Computed values

r2SCAN+rVV10 predicts that the band of the antisymmetric C-H stretch of CH3 bonded to N (10 modes per cell) at the reacting site after the step Ti(NMe2)4 → Ti(NMe2)3* + NMe2* on clean Ru(0001) (1.0 nm² surface cell) (remark: such values missed their lab check in r2SCAN+rVV10; the product may have lower forms) has a harmonic wavenumber of the band's lowest mode of 2944 cm-1 and a harmonic wavenumber of the band's highest mode of 3037 cm-1.

r2SCAN+rVV10 gives the band of the antisymmetric deformation of CH3 bonded to Pt (6 modes per cell) at the reacting site after the step Pt(MeCp)Me3 → C9H15Pt* + H* (Pt(MeCp)Me3 dissociates at a C-H bond of the ring's methyl) on Ir(111)-(2×2)-O (fcc hollow, 1/4 ML) (1.0 nm² surface cell) (remark: such values missed their lab check in r2SCAN+rVV10; the product may have lower forms) a harmonic wavenumber of the band's lowest mode of 1435 cm-1 and a harmonic wavenumber of the band's highest mode of 1462 cm-1.

r2SCAN+rVV10 predicts that the band of the antisymmetric C-H stretch of CH3 bonded to N (the lower in wavenumber of 2 such; 2 modes per cell) at the reacting site before the step N-Hf(NH2)(NEtMe)2* + NH3 → N-Hf(NH2)2(NEtMe)* + HNEtMe (earlier: Hf(NEtMe)4 binds at N-H and loses NEtMe as HNEtMe, then NH3 replaces the grafted group's NEtMe with NH2, releasing HNEtMe) on β-Si3N4(0001) with 6.0 NH2 and 6.0 NH per nm² (1.5 nm² cell) (remark: such values missed their lab check in r2SCAN+rVV10) has a harmonic wavenumber of the band's lowest mode of 2943 cm-1, a harmonic wavenumber of the band's highest mode of 2949 cm-1, a harmonic wavenumber (as seen by a field normal to the surface) of 2944 cm-1 and a harmonic wavenumber (as seen by a field parallel to the surface) of 2949 cm-1.

r2SCAN+rVV10 gives the band of the bend of CH bonded to two C and Hf (the 5th highest in wavenumber of 6 such; 4 modes per cell) at the reacting site after the step O-H* + HfCp2Me2 → O-Hf(C5H5)2Me* + CH4 on α-cristobalite SiO2(101) surface with 4.9 single silanol groups per nm² (1.6 nm² surface cell) (remark: such values missed their lab check in r2SCAN+rVV10; the product may have lower forms) a harmonic wavenumber of the band's lowest mode of 912 cm-1, a harmonic wavenumber of the band's highest mode of 941 cm-1, a harmonic wavenumber (as seen by a field normal to the surface) of 931 cm-1 and a harmonic wavenumber (as seen by a field parallel to the surface) of 926 cm-1.

r2SCAN+rVV10 predicts that the band of the umbrella of GeH3 bonded to Si (2 modes per cell) at the reacting site after the step Ge2H6(g) → GeH3* + GeH3* (at an adatom and the nearest rest atom (bare Si and bare Si)) on clean Si(111)-2×2 with adatoms (1.5 nm² cell) (remark: the product may have lower forms) has a harmonic wavenumber of the band's lowest mode of 759 cm-1 and a harmonic wavenumber of the band's highest mode of 777 cm-1.

r2SCAN+rVV10 predicts that the band of the bend of OH bonded to Ga (4 modes per cell) at the reacting site before the step O-H* + SiMe3(NMe2) → O-SiMe3* + HNMe2 on GaAs(110) with all Ga on-top sites singly occupied by OH and all As on-top sites by H (1.4 nm² surface cell) has a harmonic wavenumber of the band's lowest mode of 839 cm-1 and a harmonic wavenumber of the band's highest mode of 854 cm-1.

r2SCAN+rVV10 predicts that the band of the O-H stretch of OH bonded to two Al (2 modes per cell) at the reacting site after the step O-SiMe3* + ZnEt2 → O-ZnEt* + SiMe3Et (earlier: SiMe3(NMe2) binds at O-H and loses NMe2 as HNMe2) on hydroxylated α-Al2O3(0001), with 15.3 bridging OH per nm² (1.4 nm² cell) (remark: such values missed their lab check in r2SCAN+rVV10; the product may have lower forms) has a harmonic wavenumber of the band's lowest mode of 3858 cm-1, a harmonic wavenumber of the band's highest mode of 3876 cm-1, a harmonic wavenumber (as seen by a field normal to the surface) of 3868 cm-1 and a harmonic wavenumber (as seen by a field parallel to the surface) of 3873 cm-1.

r2SCAN+rVV10 predicts that the band of the Al-O stretch of OH bonded to Al and In (mixed with the symmetric Al-C stretch of CH3 bonded to Al; 2 modes per cell) at the reacting site after the step O-H* + AlMe3 → O-AlMe2* + CH4 on a-InGaZnO4 (6.9 OH/nm²) (1.2 nm² surface cell) (remark: such values missed their lab check in r2SCAN+rVV10; one small patch, and a learned potential made the glass; the product may have lower forms) has a harmonic wavenumber of the band's lowest mode of 517 cm-1, a harmonic wavenumber of the band's highest mode of 550 cm-1, a harmonic wavenumber (as seen by a field normal to the surface) of 546 cm-1 and a harmonic wavenumber (as seen by a field parallel to the surface) of 523 cm-1.

r2SCAN+rVV10 gives the band of the bend of CH bonded to two C and Ru (the 6th highest in wavenumber of 6 such; 3 modes per cell) at the reacting site after the step RuCp2 → Ru(C5H5)* + C5H5* on clean Rh(111) (1.0 nm² surface cell) (remark: such values missed their lab check in r2SCAN+rVV10; the product may have lower forms) a harmonic wavenumber of the band's lowest mode of 785 cm-1 and a harmonic wavenumber of the band's highest mode of 808 cm-1.

r2SCAN+rVV10 gives the band of the antisymmetric Mo-O stretch of O bonded to Mo and Y (2 modes per cell) at the reacting site after the step O-H* + MoO2Cl2 → O-MoO2Cl* + HCl on hydroxyl-terminated bixbyite Y2O3(111) with 3.1 bridging OH groups per square nanometer (1.9 nm² surface cell) (remark: such values missed their lab check in r2SCAN+rVV10; the product may have lower forms) a harmonic wavenumber of the band's lowest mode of 904 cm-1, a harmonic wavenumber of the band's highest mode of 918 cm-1, a harmonic wavenumber (as seen by a field normal to the surface) of 917 cm-1 and a harmonic wavenumber (as seen by a field parallel to the surface) of 910 cm-1.

r2SCAN+rVV10 predicts that the band of the symmetric C-H stretch of CH3 bonded to N (5 modes per cell) at the reacting site after the step Hf(NMe2)4 → Hf(NMe2)3* + NMe2* on clean (100) face of germanium with p(2×2)-ordered buckled dimers (1.3 nm² surface cell) (remark: the product may have lower forms) has a harmonic wavenumber of the band's lowest mode of 2944 cm-1 and a harmonic wavenumber of the band's highest mode of 2967 cm-1.

r2SCAN+rVV10 gives the band of the Si-O stretch of OH bonded to Si (mixed with the bend of OH bonded to Si; motion of the slab's own bonds; the higher in wavenumber of 2 such; 2 modes per cell) at the reacting site before the step O-H* + SiMe3(NMe2) → O-SiMe3* + HNMe2 on Si0.5Ge0.5(100) with OH at each dimer's Si site and H at its Ge site, arranged on alternate sides of the dimer row (1.2 nm² surface cell) (remark: one random arrangement of the alloy) a harmonic wavenumber of the band's lowest mode of 883 cm-1 and a harmonic wavenumber of the band's highest mode of 888 cm-1.

r2SCAN+rVV10 gives the band of the rock of CH3 bonded to N (the highest in wavenumber of 3 such; 2 modes per cell) at the reacting site after the step SiMe2(NMe2)2 → SiMe2(NMe2)* + NMe2* on bare m-HfO2(-111) (1.3 nm² surface cell) (remark: such values missed their lab check in r2SCAN+rVV10; the product may have lower forms) a harmonic wavenumber of the band's lowest mode of 1253 cm-1 and a harmonic wavenumber of the band's highest mode of 1260 cm-1.

r2SCAN+rVV10 gives the band of the antisymmetric deformation of CH3 bonded to N (mixed with the antisymmetric deformation of CH3 bonded to Si; the lower in wavenumber of 2 such; 2 modes per cell) at the reacting site after the step SiMe3(NMe2) → SiMe3* + NMe2* on clean Ag(111) (1.2 nm² surface cell) (remark: such values missed their lab check in r2SCAN+rVV10; the product may have lower forms) a harmonic wavenumber of the band's lowest mode of 1415 cm-1 and a harmonic wavenumber of the band's highest mode of 1428 cm-1.

r2SCAN+rVV10 predicts that the band of the bend of OH bonded to three Mg (mixed with the bend of OH bonded to Hf and three Mg; the 3rd highest in wavenumber of 4 such; 3 modes per cell) at the reacting site after the step O-H* + Hf(NMe2)4 → O-Hf(NMe2)3* + HNMe2 on hydroxylated MgO(111), with 13.1 bridging OH per nm² (0.9 nm² cell) (remark: such values missed their lab check in r2SCAN+rVV10; the product may have lower forms) has a harmonic wavenumber of the band's lowest mode of 752 cm-1, a harmonic wavenumber of the band's highest mode of 789 cm-1, a harmonic wavenumber (as seen by a field normal to the surface) of 782 cm-1 and a harmonic wavenumber (as seen by a field parallel to the surface) of 774 cm-1.

r2SCAN+rVV10 gives the band of the symmetric N-H stretch of NH2 bonded to Hf (2 modes per cell) at the reacting site before the step N-H* + N-Hf(NH2)3* → (N)2Hf(NH2)2* + NH3 (earlier: HfCl4 binds at N-H and loses Cl as HCl, then NH3 replaces the grafted group's Cl with NH2, releasing HCl (three times)) on AlN(10-10) with all Al on-top sites singly occupied by NH2 and all N on-top sites by H (0.9 nm² surface cell) a harmonic wavenumber of the band's lowest mode of 3483 cm-1 and a harmonic wavenumber of the band's highest mode of 3493 cm-1.